Relaxed structures from a DFT study of interstitial F at the Ga core of the 30° Shockley partial in GaAs (F-43m)

They can include metastable forms and reference structures, such as a clean host or a free molecule. Learned potentials proposed many of the starting structures, and made any amorphous part.

The defect in the perfect supercell (As288FGa288, charge +1), relaxed in r2SCAN:
577
Lattice="20.8284 -19.6372 0 20.8284 19.6372 0 0 0 16.0337" pbc="T T T"
As 20.831 -17.181 0.002
Ga 23.146 -16.366 0.002
As 16.205 -13.889 0.003
As 23.144 -13.911 0.001
Ga 18.522 -13.08 0.002
Ga 25.458 -13.096 0.002
As 11.57 -10.628 0.002
As 18.519 -10.629 0.001
As 25.458 -10.639 0.001
Ga 13.886 -9.814 0.001
Ga 20.834 -9.816 0.001
Ga 27.771 -9.824 0.004
As 13.886 -7.362 0.001
As 20.833 -7.363 0
Ga 30.1 -6.554 0.016
Ga 9.255 -6.547 0.001
Ga 16.201 -6.547 0.001
Ga 23.146 -6.545 0
As 9.254 -4.094 0.001
As 16.202 -4.095 0.001
As 23.145 -4.091 -0.001
Ga 4.625 -3.277 0
Ga 11.57 -3.28 0.001
Ga 18.516 -3.279 0
Ga 25.456 -3.269 0
As 4.625 -0.824 0.001
As 11.57 -0.827 0.001
As 18.516 -0.826 0.001
As 25.456 -0.816 0.001
As 39.344 -0.816 0.003
As 32.375 -0.667 0.049
Ga 0.005 0 0.003
Ga 6.94 -0.011 0.001
Ga 13.886 -0.014 0.001
Ga 20.828 -0.004 0.001
Ga 27.765 0.011 0.007
Ga 34.727 0.061 0.024
As 6.938 2.442 0.001
As 13.886 2.439 0.002
As 20.828 2.45 0.001
As 27.768 2.463 0.003
As 34.719 2.501 0.009
Ga 9.253 3.25 0.002
Ga 16.202 3.25 0.001
Ga 23.141 3.272 0.002
Ga 30.075 3.296 0.008
Ga 37.041 3.3 0.006
As 9.249 5.702 0.003
As 16.203 5.703 0.004
As 23.141 5.726 0.002
As 30.081 5.745 0.003
Ga 11.565 6.502 0.004
Ga 18.514 6.531 0.003
Ga 25.454 6.547 0.002
Ga 32.398 6.558 0.003
As 11.565 8.953 0.005
As 18.515 8.988 0.003
As 25.454 9.001 0.001
Ga 13.912 9.669 0.048
Ga 20.828 9.813 0.001
Ga 27.768 9.822 0.002
As 20.826 12.268 0.002
As 27.767 12.275 0.001
Ga 23.141 13.089 0.001
As 23.137 15.543 0
Ga 32.325 -3.085 0.108
As 13.931 12.104 0.076
Ga 19.676 -16.36 2.006
As 19.674 -13.906 2.006
As 26.612 -13.917 2.006
Ga 15.045 -13.078 2.009
Ga 21.988 -13.091 2.005
As 15.045 -10.628 2.006
As 21.988 -10.637 2.005
As 28.926 -10.649 2.005
Ga 10.412 -9.814 2.006
Ga 17.36 -9.815 2.006
Ga 24.3 -9.821 2.005
As 10.412 -7.362 2.006
As 17.36 -7.363 2.005
As 24.304 -7.366 2.003
As 31.238 -7.386 2.011
Ga 33.539 -6.567 1.988
Ga 12.728 -6.547 2.005
Ga 19.675 -6.548 2.004
Ga 26.616 -6.546 2.003
As 5.781 -4.093 2.005
As 12.728 -4.095 2.005
As 19.675 -4.095 2.004
As 26.616 -4.09 2.001
As 33.559 -4.093 1.974
Ga 8.097 -3.278 2.005
Ga 15.043 -3.28 2.005
Ga 21.987 -3.274 2.004
Ga 28.926 -3.268 2.004
Ga 35.868 -3.258 2.002
As 1.157 -0.82 2.006
As 8.097 -0.826 2.005
As 15.044 -0.828 2.005
As 21.986 -0.82 2.005
As 28.924 -0.81 2.01
As 35.872 -0.805 2.009
Ga 3.472 -0.003 2.005
Ga 10.413 -0.014 2.006
Ga 17.359 -0.012 2.006
Ga 24.297 0.002 2.006
Ga 38.191 0.011 2.006
As 10.412 2.439 2.007
As 17.359 2.441 2.007
As 3.471 2.451 2.006
As 24.299 2.455 2.006
As 31.23 2.512 2.028
As 38.188 2.463 2.006
Ga 12.727 3.248 2.007
Ga 5.785 3.265 2.005
Ga 19.671 3.265 2.006
Ga 26.61 3.278 2.009
Ga 33.555 3.301 2.017
As 12.729 5.701 2.01
As 19.672 5.72 2.007
As 26.611 5.731 2.007
As 33.556 5.749 2.01
Ga 8.098 6.531 2.005
Ga 15.054 6.484 2.025
Ga 21.984 6.543 2.006
Ga 28.922 6.556 2.009
As 15.068 8.928 2.049
As 21.983 8.997 2.006
As 28.925 9.008 2.007
Ga 10.412 9.79 2.005
Ga 17.361 9.807 2.006
Ga 24.297 9.818 2.006
As 17.35 12.27 2
As 24.296 12.272 2.006
Ga 19.668 13.088 2.003
Ga 26.61 13.091 2.005
As 19.662 15.544 2.001
Ga 21.981 16.363 2.002
Ga 31.209 0.077 2.063
As 20.829 -17.182 4.01
Ga 23.144 -16.366 4.01
As 16.201 -13.904 4.01
As 23.143 -13.912 4.009
Ga 18.516 -13.089 4.01
Ga 25.457 -13.096 4.009
As 11.57 -10.627 4.012
As 18.516 -10.636 4.009
As 25.457 -10.641 4.008
Ga 13.886 -9.814 4.011
Ga 20.83 -9.82 4.009
Ga 27.77 -9.826 4.009
As 13.886 -7.362 4.01
As 20.832 -7.366 4.008
As 27.77 -7.37 4.007
Ga 9.254 -6.546 4.01
Ga 16.202 -6.548 4.009
Ga 23.145 -6.547 4.007
Ga 30.079 -6.55 4.011
As 9.254 -4.093 4.009
As 16.202 -4.096 4.009
As 23.145 -4.093 4.007
As 30.086 -4.094 4.003
As 37.023 -4.089 4.002
Ga 4.624 -3.275 4.008
Ga 11.57 -3.28 4.01
Ga 18.516 -3.28 4.008
Ga 25.457 -3.272 4.008
Ga 32.397 -3.274 3.994
As 4.627 -0.821 4.009
As 11.571 -0.827 4.01
As 18.517 -0.828 4.009
As 25.454 -0.818 4.011
As 32.399 -0.813 4.014
As 39.342 -0.815 4.009
Ga 0.001 0.002 4.009
Ga 6.942 -0.006 4.009
Ga 13.886 -0.015 4.01
Ga 20.828 -0.005 4.01
Ga 27.763 0.005 4.014
Ga 34.711 0.013 4.013
As 6.942 2.448 4.009
As 13.887 2.438 4.011
As 20.829 2.45 4.01
As 27.767 2.46 4.013
As 34.713 2.465 4.012
Ga 16.205 3.244 4.017
Ga 9.257 3.261 4.009
Ga 23.14 3.272 4.01
Ga 30.07 3.305 4.031
Ga 37.03 3.281 4.011
As 9.257 5.717 4.009
As 16.21 5.694 4.026
As 23.141 5.726 4.01
As 30.078 5.752 4.019
Ga 11.572 6.527 4.01
Ga 18.516 6.537 4.011
Ga 25.454 6.548 4.011
Ga 32.396 6.56 4.015
As 11.571 8.985 4.01
As 18.515 8.995 4.012
As 25.454 9.001 4.01
Ga 13.882 9.806 4.011
Ga 20.828 9.816 4.011
Ga 27.767 9.824 4.01
As 13.882 12.27 3.998
As 20.823 12.271 4.008
As 27.767 12.276 4.01
Ga 16.196 13.091 4.005
Ga 23.139 13.091 4.008
As 23.136 15.545 4.007
Ga 18.511 16.368 4.006
Ga 19.673 -16.362 6.013
As 19.672 -13.909 6.013
As 26.614 -13.915 6.013
Ga 15.043 -13.086 6.014
Ga 21.987 -13.093 6.013
As 15.043 -10.634 6.014
As 21.987 -10.639 6.013
As 28.927 -10.646 6.012
Ga 10.411 -9.812 6.015
Ga 17.358 -9.819 6.013
Ga 24.3 -9.822 6.012
As 10.412 -7.36 6.014
As 17.359 -7.366 6.013
As 24.299 -7.368 6.012
As 31.243 -7.373 6.008
Ga 33.553 -6.551 6.005
Ga 12.728 -6.547 6.014
Ga 19.674 -6.55 6.012
Ga 26.61 -6.549 6.01
As 5.781 -4.091 6.013
As 12.728 -4.095 6.014
As 19.674 -4.097 6.013
As 26.614 -4.094 6.01
As 33.557 -4.093 5.999
Ga 8.097 -3.276 6.013
Ga 15.044 -3.281 6.013
Ga 21.986 -3.276 6.012
Ga 28.924 -3.271 6.008
Ga 35.869 -3.266 6.007
As 1.156 -0.819 6.013
As 8.099 -0.823 6.013
As 15.045 -0.829 6.014
As 21.986 -0.822 6.014
As 28.927 -0.817 6.014
As 35.87 -0.813 6.012
Ga 3.471 -0.002 6.013
Ga 10.414 -0.009 6.013
Ga 17.36 -0.018 6.015
Ga 24.296 0 6.015
Ga 31.239 0.005 6.019
Ga 38.186 0.006 6.013
As 10.414 2.446 6.013
As 17.364 2.434 6.017
As 3.471 2.452 6.013
As 24.297 2.454 6.015
As 31.24 2.461 6.017
As 38.185 2.459 6.013
Ga 5.786 3.267 6.013
Ga 12.729 3.257 6.013
Ga 19.672 3.266 6.015
Ga 26.608 3.276 6.016
Ga 33.553 3.283 6.015
As 12.73 5.713 6.013
As 19.673 5.722 6.015
As 26.61 5.73 6.016
As 33.555 5.735 6.015
Ga 8.099 6.535 6.013
Ga 15.042 6.532 6.014
Ga 21.985 6.544 6.015
Ga 28.919 6.563 6.02
As 15.043 8.991 6.013
As 21.984 8.999 6.014
As 28.923 9.012 6.017
Ga 10.411 9.807 6.011
Ga 17.355 9.815 6.013
Ga 24.298 9.819 6.014
As 17.351 12.272 6.011
As 24.294 12.273 6.013
Ga 19.667 13.091 6.012
Ga 26.609 13.093 6.013
As 19.666 15.546 6.01
Ga 21.983 16.365 6.012
As 20.829 -17.182 8.017
Ga 23.144 -16.366 8.017
As 16.2 -13.905 8.018
As 23.143 -13.912 8.017
Ga 18.516 -13.089 8.017
Ga 25.457 -13.097 8.016
As 11.569 -10.63 8.017
As 18.515 -10.637 8.017
As 25.456 -10.642 8.016
Ga 13.885 -9.816 8.017
Ga 20.83 -9.821 8.017
Ga 27.769 -9.827 8.014
As 13.886 -7.364 8.017
As 20.831 -7.367 8.017
As 27.768 -7.371 8.014
Ga 30.076 -6.551 8.003
Ga 9.254 -6.545 8.018
Ga 16.201 -6.549 8.017
Ga 23.143 -6.548 8.016
As 9.254 -4.093 8.017
As 16.202 -4.097 8.017
As 23.144 -4.094 8.016
As 30.083 -4.096 8.011
As 37.025 -4.089 8.012
Ga 4.625 -3.274 8.017
Ga 11.57 -3.279 8.017
Ga 18.517 -3.282 8.018
Ga 25.455 -3.273 8.013
Ga 32.392 -3.272 7.998
As 4.627 -0.821 8.017
As 11.571 -0.826 8.017
As 18.517 -0.83 8.019
As 25.456 -0.819 8.018
As 32.4 -0.816 8.022
As 39.342 -0.815 8.016
Ga 0.002 0.002 8.017
Ga 6.942 -0.006 8.017
Ga 13.886 -0.013 8.017
Ga 20.828 -0.005 8.018
Ga 27.768 0.002 8.018
Ga 34.712 0.011 8.013
As 6.942 2.449 8.017
As 13.887 2.441 8.016
As 20.829 2.449 8.018
As 27.769 2.457 8.019
As 34.713 2.463 8.017
Ga 9.257 3.262 8.017
Ga 16.203 3.253 8.014
Ga 23.14 3.272 8.019
Ga 30.078 3.287 8.013
Ga 37.029 3.28 8.017
As 9.257 5.717 8.016
As 16.206 5.706 8.01
As 23.141 5.726 8.019
As 30.081 5.739 8.018
Ga 11.571 6.528 8.015
Ga 18.514 6.539 8.018
Ga 25.453 6.548 8.019
Ga 32.396 6.556 8.016
As 11.571 8.985 8.013
As 18.513 8.997 8.017
As 25.454 9.002 8.018
Ga 13.883 9.805 8.014
Ga 20.827 9.817 8.017
Ga 27.766 9.826 8.02
As 13.885 12.266 8.012
As 20.823 12.272 8.016
As 27.767 12.278 8.018
Ga 16.197 13.093 8.015
Ga 23.139 13.091 8.017
As 23.138 15.545 8.016
Ga 18.514 16.369 8.014
Ga 19.675 -16.36 10.021
As 19.673 -13.907 10.021
As 26.613 -13.917 10.02
Ga 15.044 -13.082 10.02
Ga 21.988 -13.092 10.021
As 28.925 -10.65 10.019
As 15.044 -10.631 10.021
As 21.986 -10.639 10.021
Ga 10.412 -9.814 10.021
Ga 17.359 -9.817 10.021
Ga 24.299 -9.823 10.02
As 10.412 -7.362 10.021
As 17.36 -7.364 10.021
As 24.301 -7.368 10.021
As 31.233 -7.388 10.004
Ga 26.612 -6.55 10.018
Ga 33.532 -6.565 10.005
Ga 12.728 -6.547 10.021
Ga 19.674 -6.549 10.021
As 5.781 -4.092 10.022
As 12.728 -4.095 10.021
As 19.675 -4.096 10.022
As 26.61 -4.095 10.019
As 33.565 -4.102 10.001
Ga 8.097 -3.277 10.021
Ga 15.043 -3.28 10.021
Ga 21.987 -3.275 10.021
Ga 28.919 -3.275 10.01
Ga 35.875 -3.258 10.012
As 1.157 -0.818 10.02
As 8.098 -0.824 10.021
As 15.044 -0.828 10.021
As 21.987 -0.821 10.022
As 28.928 -0.818 10.024
As 35.873 -0.806 10.018
Ga 3.473 -0.002 10.021
Ga 10.413 -0.012 10.021
Ga 17.358 -0.012 10.021
Ga 24.298 0.001 10.021
Ga 31.228 0.034 10.003
Ga 38.192 0.01 10.02
As 10.413 2.442 10.02
As 17.36 2.441 10.02
As 3.471 2.451 10.021
As 24.299 2.454 10.022
As 31.239 2.48 10.019
As 38.187 2.462 10.021
Ga 5.786 3.265 10.021
Ga 12.728 3.252 10.02
Ga 19.671 3.265 10.021
Ga 26.61 3.277 10.021
Ga 33.555 3.294 10.015
As 12.729 5.706 10.017
As 19.672 5.721 10.02
As 26.612 5.731 10.022
As 33.556 5.743 10.02
Ga 8.098 6.531 10.02
Ga 15.048 6.506 10.013
Ga 21.984 6.543 10.022
Ga 28.923 6.555 10.021
As 15.057 8.957 9.997
As 21.983 8.998 10.021
As 28.925 9.007 10.022
Ga 10.411 9.789 10.017
Ga 17.359 9.812 10.023
Ga 24.297 9.819 10.022
As 17.35 12.274 10.023
As 24.296 12.273 10.021
Ga 19.669 13.091 10.021
Ga 26.61 13.093 10.022
As 19.667 15.547 10.019
Ga 21.985 16.365 10.021
Ga 32.329 -3.205 11.902
As 20.831 -17.18 12.025
Ga 23.146 -16.366 12.024
As 16.203 -13.894 12.025
As 23.143 -13.911 12.025
Ga 18.52 -13.083 12.025
Ga 25.457 -13.098 12.024
As 11.57 -10.629 12.026
As 18.518 -10.632 12.025
As 25.455 -10.642 12.024
Ga 13.886 -9.814 12.025
Ga 20.833 -9.817 12.025
Ga 27.768 -9.831 12.021
As 13.886 -7.362 12.026
As 20.833 -7.364 12.026
As 27.771 -7.371 12.025
Ga 30.086 -6.569 11.999
Ga 9.255 -6.546 12.026
Ga 16.201 -6.548 12.025
Ga 23.146 -6.546 12.025
As 9.254 -4.094 12.025
As 16.202 -4.095 12.025
As 23.145 -4.092 12.025
As 30.069 -4.105 12.026
As 37.019 -4.086 12.021
Ga 4.625 -3.276 12.026
Ga 11.57 -3.28 12.025
Ga 18.516 -3.279 12.025
Ga 25.455 -3.27 12.023
As 4.625 -0.823 12.026
As 11.57 -0.827 12.025
As 18.516 -0.826 12.026
As 25.456 -0.816 12.026
As 32.398 -0.754 12.027
As 39.346 -0.811 12.025
Ga 0.007 0.003 12.024
Ga 6.941 -0.009 12.026
Ga 13.886 -0.014 12.025
Ga 20.828 -0.004 12.026
Ga 27.765 0.009 12.023
Ga 34.729 0.048 12.009
As 6.939 2.444 12.025
As 13.886 2.439 12.025
As 20.828 2.45 12.026
As 27.769 2.461 12.026
As 34.715 2.49 12.022
Ga 16.202 3.25 12.024
Ga 9.255 3.254 12.025
Ga 23.14 3.272 12.026
Ga 30.076 3.295 12.023
Ga 37.038 3.294 12.023
As 9.253 5.707 12.024
As 16.205 5.703 12.021
As 23.141 5.726 12.026
As 30.082 5.744 12.025
Ga 11.57 6.51 12.023
Ga 18.515 6.532 12.024
Ga 25.454 6.547 12.026
Ga 32.398 6.558 12.025
As 11.568 8.965 12.021
As 18.515 8.989 12.024
As 25.454 9.001 12.026
Ga 13.901 9.731 11.997
Ga 20.828 9.813 12.026
Ga 27.767 9.822 12.026
As 13.914 12.194 11.966
As 20.826 12.269 12.023
As 27.767 12.275 12.026
Ga 16.212 13.085 12.043
Ga 23.141 13.09 12.025
As 23.138 15.544 12.025
Ga 18.518 16.368 12.024
Ga 19.694 -16.339 14.031
As 19.682 -13.891 14.031
As 26.601 -13.93 14.03
Ga 15.046 -13.079 14.031
Ga 21.996 -13.083 14.03
As 28.894 -10.685 14.03
As 15.044 -10.629 14.03
As 21.992 -10.631 14.03
Ga 10.412 -9.814 14.031
Ga 17.36 -9.815 14.03
Ga 24.305 -9.817 14.03
As 31.176 -7.459 14.024
As 10.412 -7.362 14.03
As 17.36 -7.363 14.03
As 24.306 -7.363 14.029
Ga 33.565 -7.172 14.045
Ga 12.728 -6.547 14.03
Ga 19.674 -6.547 14.03
Ga 26.618 -6.544 14.029
As 5.781 -4.094 14.03
As 12.728 -4.095 14.03
As 19.674 -4.094 14.03
As 26.615 -4.089 14.028
As 33.552 -3.438 14.026
Ga 8.097 -3.279 14.03
Ga 15.043 -3.28 14.03
Ga 21.986 -3.274 14.029
Ga 28.92 -3.257 14.03
Ga 35.997 -3.111 14.019
As 1.154 -0.821 14.03
As 8.097 -0.826 14.03
As 15.044 -0.827 14.03
As 21.986 -0.82 14.03
As 28.924 -0.806 14.031
As 35.915 -0.686 14.033
Ga 3.469 -0.006 14.03
Ga 10.413 -0.013 14.03
Ga 17.358 -0.012 14.03
Ga 24.298 0.002 14.031
Ga 31.218 0.05 14.036
Ga 38.243 0.066 14.032
As 3.466 2.446 14.03
As 10.412 2.44 14.03
As 17.36 2.44 14.03
As 24.299 2.456 14.031
As 31.237 2.493 14.03
As 38.207 2.504 14.031
Ga 12.728 3.249 14.03
Ga 5.78 3.255 14.03
Ga 19.671 3.265 14.03
Ga 26.61 3.278 14.031
Ga 33.557 3.297 14.031
As 12.728 5.702 14.03
As 19.671 5.72 14.03
As 26.612 5.731 14.031
As 33.557 5.746 14.031
Ga 8.086 6.503 14.03
Ga 15.047 6.503 14.027
Ga 21.984 6.542 14.031
Ga 28.923 6.556 14.031
As 15.049 8.955 14.028
As 21.984 8.996 14.03
As 28.925 9.008 14.031
Ga 10.374 9.722 14.029
Ga 17.358 9.791 14.03
Ga 24.298 9.817 14.03
As 17.366 12.252 14.029
As 24.296 12.271 14.03
Ga 19.679 13.088 14.029
Ga 26.611 13.091 14.03
As 19.666 15.543 14.028
Ga 21.984 16.363 14.03
F 33.689 -5.266 14.418
As 27.781 -7.362 16.03
As 30.093 -4.085 16.022
As 37.003 -4.098 16.025
Ga 16.198 13.067 16.014
Ga 18.506 16.361 16.029
